Computed values

* 2H-zinc sulfide, temperature: 300: r2SCAN+rVV10 r2SCAN BTE lattice thermal conductivity along c at 300 K 39.29 W/m-K; vs experiment: ZnS (phase not stated): thermal conductivity 27 W/(m K) (polycrystal, CVD, multispectral grade)
* Zn3Li6Ge3O4N4F4 in I-4, temperature: 300: r²SCAN r2SCAN BTE lattice thermal conductivity along c at 300 K 6.67 W/m-K
* Zn2SbI in I-42d, temperature: 300: r2SCAN+rVV10 r2SCAN BTE lattice thermal conductivity along c at 300 K 0.84 W/m-K
* Si3Te5Se in P21/c, temperature: 300: r²SCAN r2SCAN BTE lattice thermal conductivity along c at 300 K 0.71 W/m-K
* Se2S in C2, temperature: 300: r2SCAN+rVV10 r2SCAN BTE lattice thermal conductivity along c at 300 K 3.81 W/m-K
* TlTaW2Se6 in P-62m, temperature: 300: r2SCAN+rVV10 r2SCAN BTE lattice thermal conductivity along c at 300 K 0.68 W/m-K
* RuSbAs in P21/c, temperature: 300: r2SCAN+rVV10 r2SCAN BTE lattice thermal conductivity along c at 300 K 20.85 W/m-K
* ZnGeN2 (zinc germanium nitride) in Pmc21, temperature: 300: r²SCAN r2SCAN BTE lattice thermal conductivity along c at 300 K 72.97 W/m-K